Calculated properties

AlVC2 [P3m1, #156], [0001] axis strained uniaxially by +1% by PBEsol → average transverse strain -0.214 %